Computed values

Sc6Si2C in Fm-3m, (111) surface, 15.0 Å film by DFT (r2SCAN) -> DOS near E_F (about ±0.2 eV) 1.021 states/eV per atom
RuIr in P-6m2, (11-20) surface, 5.4 Å film by DFT (r2SCAN) -> DOS near E_F (about ±0.2 eV) 1.346 states/eV per atom
hexagonal SrPdTe (strontium palladium telluride) in P-6m2 by DFT-PBEsol -> DOS near E_F (about ±0.2 eV) 0.149 states/eV per atom, Voigt–Reuss–Hill shear modulus 28.08 GPa, E_Hill 72.95 GPa, elastic constant C11 130.2 GPa, elastic constant C12 74.57 GPa, elastic constant C13 29.33 GPa
tetragonal ScMnPt2 intermetallic in I4/mmm, (100) facet, 8.2 Å thick by TM -> DOS near E_F (about ±0.2 eV) 0.646 states/eV per atom, spin polarisation in the vicinity of the Fermi level -8.20 %, largest atomic spin magnetic moment 4.202 Bohr magnetons
Ru3RhPt2 in P3m1, (11-20) surface, 8.1 Å film by MVS -> DOS near E_F (about ±0.2 eV) 1.474 states/eV per atom
Hf4Fe in I4/m, (100) surface, 11.5 Å film by DFT (r2SCAN) -> DOS near E_F (about ±0.2 eV) 0.966 states/eV per atom, spin polarisation in the vicinity of the Fermi level -3.70 %, largest atomic spin magnetic moment 1.347 Bohr magnetons
Ti2TaIr, (110) film, about 9 Å thick, with Co for the outermost Ir by DFT-PBEsol -> DOS near E_F (about ±0.2 eV) 0.959 states/eV per atom
monoclinic Sc3AsTe2 in C2/c, (010) facet, 6.0 Å thick by DFT-PBEsol -> DOS near E_F (about ±0.2 eV) 0.554 states/eV per atom
tetragonal Nb5Pd4As4 (niobium palladium arsenide) in I4/m, (110) facet, 14.8 Å thick by vdW-DF2 -> DOS near E_F (about ±0.2 eV) 0.493 states/eV per atom
LaRhSn2 in Cmcm, (001) surface, 9.2 Å film by HSE12 -> DOS near E_F (about ±0.2 eV) 0.432 states/eV per atom
tetragonal La5PtZn4 intermetallic in P4/mmm, (110) facet, 10.4 Å thick by r²SCAN+SOC -> DOS near E_F (about ±0.2 eV) 0.794 states/eV per atom
rhombohedral Ti2Pd2Sn intermetallic in R-3m, (0001) facet, 9.5 Å thick by WC -> DOS near E_F (about ±0.2 eV) 0.786 states/eV per atom, spin polarisation in the vicinity of the Fermi level 10.08 %, largest atomic spin magnetic moment 0.258 Bohr magnetons
Zr2Si in I4/mmm, (100) surface, 7.7 Å film by hybrid DFT (HSE06) -> DOS near E_F (about ±0.2 eV) 0.838 states/eV per atom
Ca3Zn2As4 in C2/m by r²SCAN+SOC -> DOS near E_F (about ±0.2 eV) 0.102 states/eV per atom
In2TeSe in R-3m, (11-20) surface, 8.5 Å film by DFT-PBEsol -> DOS near E_F (about ±0.2 eV) 0.265 states/eV per atom
Ca6GaAl in I4/mmm, (100) surface, 13.1 Å film by DFT-PBEsol (remark: doubtful) -> DOS near E_F (about ±0.2 eV) 0.901 states/eV per atom
ScZrSe (scandium zirconium selenide), (101) thin film, ~10 Å thick, indexed on the ordered crystal's axes, outermost Sc replaced by Ga by DFT (r2SCAN) -> DOS near E_F (about ±0.2 eV) 0.717 states/eV per atom
triclinic Ag4Cu5 intermetallic in P-1 by DFT (r2SCAN) -> DOS near E_F (about ±0.2 eV) 0.269 states/eV per atom
monoclinic Ag3TeS3 in P2_1/m, (001) facet, 8.1 Å thick by optB88-vdW -> DOS near E_F (about ±0.2 eV) 0.351 states/eV per atom
trigonal Ta2CSeTe in P3m1, two-dimensional crystal, thickness 1 layer by DFT (r2SCAN) -> DOS near E_F (about ±0.2 eV) 0.188 states/eV per atom
tetragonal Hf3RuPd2 intermetallic in P4/mmm by r²SCAN+SOC -> DOS near E_F (about ±0.2 eV) 0.614 states/eV per atom
hexagonal Nb2CN in P6_3/mmc, (11-20) facet, 4.7 Å thick by DFT-PBEsol -> DOS near E_F (about ±0.2 eV) 0.568 states/eV per atom
VHfNbC3 in P3m1, (11-20) surface, 4.7 Å film by r²SCAN+rVV10+SOC -> DOS near E_F (about ±0.2 eV) 0.421 states/eV per atom
orthorhombic Pt5PdGe2Si in Amm2, (010) facet, 22.8 Å thick by HSE12s -> DOS near E_F (about ±0.2 eV) 0.180 states/eV per atom